{"compound": "bare Rh(111) slab", "system": "surface Rh atom (bonded to 9 Rh, and to Ta of the adsorbate; 0.1 Å below the adsorbate-free surface's top heavy atom) beside intact adsorbed TaCl5, areal coverage of 1.01 per square nanometer", "method": "r²SCAN ΔSCF on r²SCAN+rVV10 geometries", "remark": "its lab check passed, but had no case like this", "core-level Rh 3d5/2 binding energy (from the Fermi level, calibrated to one measured line) [eV]": 307.01, "core-level Rh 3d5/2 binding-energy shift (relative to the substrate's own line) [eV]": -0.21, "initial-state part of the Rh 3d5/2 shift (relative to the substrate's own line) [eV]": -0.48, "final-state (screening) part of the Rh 3d5/2 shift (relative to the substrate's own line) [eV]": 0.27}